tetragonal BaNi2As2 (space group I4/mmm), -1.2% uniaxial strain along [110] | MACE-MPA-0 (machine-learned potential) | total energy per atom referenced to zero strain: 0.389 meV per atom | applied uniaxial stress (σ > 0 for tension): -0.516 GPa
cubic MgCdGa₄O₈ (space group F4̄3m, #216), (001) in-plane biaxial strain of +2%, no out-of-plane cell relaxation | SevenNet-0+D3(BJ) (machine-learned potential) | total energy per atom referenced to zero strain: 9.429 meV per atom | mean biaxial stress (tension positive): 6.422 GPa